Computed values

YAG (Y3Al5O12) (Ia-3d), Mg on Al's site, site 16a at 0 0 0, in the growth that favours it most
functional: r2SCAN with HSE06 band edges
defect formation energy E^f for a mid-gap Fermi level: -0.08 eV

BaSbO2Cl (Cmcm), Te on Sb's site, in the growth that favours it most
functional: r2SCAN with HSE06 band edges
defect formation energy E^f for a mid-gap Fermi level: 1.12 eV